Calculated properties

r²SCAN+rVV10 gives C6H15N3O9 (#4) a mean Bader charge (C) of 0.85 e, a mean Bader charge (H) of 0.36 e, a mean Bader charge (O) of -1.02 e and a mean Bader charge (N) of -0.47 e.
r²SCAN+rVV10 predicts that BrCl3CuGa (#1) has a mean Bader charge (Cu) of 0.63 e, a mean Bader charge (Ga) of 1.57 e, a mean Bader charge (Br) of -0.47 e and a mean Bader charge (Cl) of -0.58 e.
r²SCAN+rVV10 predicts that C3H6S4 (#14) has a mean Bader charge (C) of -0.22 e, a mean Bader charge (H) of 0.10 e and a mean Bader charge (S) of 0.01 e.
r²SCAN gives Co4Ge2Zn (#166) a mean Bader charge (Co) of -0.07 e, a mean Bader charge (Zn) of 0.31 e and a mean Bader charge (Ge) of -0.01 e.
r²SCAN gives AuCaGa3 (#63) a mean Bader charge (Ca) of 1.43 e, a mean Bader charge (Au) of -1.31 e and a mean Bader charge (Ga) of -0.04 e.
r²SCAN gives barium tungsten oxide (BaWO4) (#14) a mean Bader charge (Ba) of 1.66 e, a mean Bader charge (W) of 3.06 e and a mean Bader charge (O) of -1.18 e.
r²SCAN predicts that Co8W (#139) has a mean Bader charge (W) of 0.56 e and a mean Bader charge (Co) of -0.07 e.
r²SCAN predicts that AuTiZn4 (#191) has a mean Bader charge (Ti) of 1.32 e, a mean Bader charge (Au) of -0.97 e and a mean Bader charge (Zn) of -0.09 e.
r²SCAN predicts that tetrabasic lead sulfate (Pb5O4(SO4)) has a mean Bader charge (Pb) of 1.32 e, a mean Bader charge (S) of 4.03 e and a mean Bader charge (O) of -1.33 e.
r²SCAN gives BrFOSn2 (#67) a mean Bader charge (Sn) of 1.44 e, a mean Bader charge (O) of -1.34 e, a mean Bader charge (Br) of -0.70 e and a mean Bader charge (F) of -0.83 e.
r²SCAN predicts that Ba2N6Re2Sr (#12) has a mean Bader charge (Ba) of 1.54 e, a mean Bader charge (Sr) of 1.59 e, a mean Bader charge (Re) of 1.71 e and a mean Bader charge (N) of -1.35 e.
r²SCAN+rVV10 predicts that AgPb2NpS5 (Cmc21) has a mean Bader charge (Ag) of 0.40 e, a mean Bader charge (Pb) of 1.11 e, a mean Bader charge (Np) of 1.99 e and a mean Bader charge (S) of -0.92 e.